Calculated properties

Zn-site-doped ZnO (P63mc, [La]/([La]+[Zn]) = 6.25%, N_La = 2.6×10²¹ cm⁻³), regularly spaced neutral dopants, constrained to the pristine r2SCAN cell, no SO coupling by TASK on r2SCAN geometries (remark: the same calculation in HSE06 missed its lab check) -> Drude effective mass in the c direction of the dopant-free host with the same number of electrons in rigid bands 0.545 m_0, in-plane (⊥ c) electron optical mass for the rigid-band host at equal carrier concentration 0.567 m_0
R3m InGaZnO4 with Sn substituted for 6.25% of the Ga atoms (7.7×10²⁰ cm⁻³), Ga and Zn ordered into separate layers, periodic impurities in the neutral charge state, lattice vectors from r2SCAN before doping, SOC off by LAK on r2SCAN geometries (remark: the same calculation in HSE06 missed its lab check) -> Drude effective mass in the c direction of the dopant-free host with the same number of electrons in rigid bands 0.400 m_0, in-plane (⊥ c) electron optical mass for the rigid-band host at equal carrier concentration 0.391 m_0
rhombohedral InGaZnO4 (R3m) with Sn substituting for 11.1% of the In (1.4×10²¹ dopants per cm³), Ga and Zn ordered into separate layers, periodic impurities in the neutral charge state, lattice vectors from r2SCAN before doping, SOC off by r2SCAN (remark: the same calculation in HSE06 missed its lab check) -> Drude effective mass in the c direction of the dopant-free host with the same number of electrons in rigid bands 0.519 m_0, in-plane (⊥ c) electron optical mass for the rigid-band host at equal carrier concentration 0.444 m_0
InGaZnO4 (R3m) with Sb on 11.1% of the Zn sites (1.4×10²¹ cm⁻³), crystal with Ga and Zn in separate layers, periodic array of neutral dopants, at the undoped r2SCAN lattice, no spin-orbit coupling by TASK on r2SCAN geometries (remark: the same calculation in HSE06 missed its lab check) -> Drude effective mass in the c direction of the dopant-free host with the same number of electrons in rigid bands 0.557 m_0, in-plane (⊥ c) electron optical mass for the rigid-band host at equal carrier concentration 0.444 m_0
rhombohedral InGaZnO4 (R3m) with Sn substituting for 25% of the In (3.1×10²¹ dopants per cm³), Ga and Zn ordered into separate layers, periodic impurities in the neutral charge state, lattice vectors from r2SCAN before doping, SOC off by LAK on r2SCAN geometries (remark: the same calculation in HSE06 missed its lab check) -> Drude effective mass in the c direction of the dopant-free host with the same number of electrons in rigid bands 0.960 m_0, in-plane (⊥ c) electron optical mass for the rigid-band host at equal carrier concentration 0.555 m_0
Si3Ge (P-4m2) with a substitutional Te concentration of 7.5×10²⁰/cm³ (6.25% of Ge lattice sites), neutral dopants arranged periodically in an ordered alloy, fixed undoped r2SCAN cell, without spin-orbit interaction by r2SCAN (remark: the same calculation in HSE06 missed its lab check) -> Drude effective mass in the c direction of the dopant-free host with the same number of electrons in rigid bands 0.491 m_0, in-plane (⊥ c) electron optical mass for the rigid-band host at equal carrier concentration 0.447 m_0
Zn-site-doped ZnO (P63mc, [B]/([B]+[Zn]) = 2.78%, N_B = 1.2×10²¹ cm⁻³), regularly spaced neutral dopants, constrained to the pristine r2SCAN cell, no SO coupling by TASK on r2SCAN geometries (remark: the same calculation in HSE06 missed its lab check) -> Drude effective mass in the c direction of the dopant-free host with the same number of electrons in rigid bands 0.447 m_0, in-plane (⊥ c) electron optical mass for the rigid-band host at equal carrier concentration 0.467 m_0